Calculated properties

tetragonal cesium chromium hydride Cs2CrH5 (P4/mmm) by r²SCAN+rVV10 → incompressibility 20 GPa
tetragonal nickel platinum silicide NiPt15Si8 (I-4m2) by r2SCAN meta-GGA → incompressibility 224 GPa
Ag2ZnSiTe4 (I-4) by r²SCAN+rVV10 → incompressibility 50 GPa
orthorhombic calcium vanadium oxide CaV4O10 (Pmm2) by r²SCAN+U → incompressibility 61 GPa